Fe8Co2Ga(51-1) surface (space group C2/m) by r²SCAN -> surface energy 2.4 J/m2
Cr3FeAs4 (space group P2/m), (10-2) surface by r²SCAN -> surface energy 1.2 J/m2